1. NaI (sodium iodide) (Fm3̄m, no. 225), (110) slab, t_film = 11.3 Å: PBEsol mean distance to the nearest neighbour 3.128 Å, distance between the film's outermost nuclei 9.167 Å, shortest distance between two atoms 3.069 Å